1. bixbyite Y$_2$O$_3$, Ce$_{\mathrm{Y}}$ (site 1 of 2), 1 in 16: optPBE-vdW (remark: doubtful: it includes the strain energy of another functional's geometry) ΔE$_{sub}$ 0.89 eV